DFT results

r2SCAN run on IrZrMgSc (F-43m, #216) finished: average Bader volume of Sc = 11.2 Å3, average Bader volume of Mg = 6.7 Å3, average Bader volume of Zr = 16.7 Å3, average Bader volume of Ir = 40.6 Å3
r2SCAN run on BaNb2O6 (Pmma) finished: calculated density = 5.48 g/cm3; vs experiment: BaNb2O6 (phase not stated): density = 5.44 g/cm³